Computed values

[PBEsol] AlB2N3 (I-4m2), +1% (100) biaxial strain: atomic volume = 7.4 Å³ per atom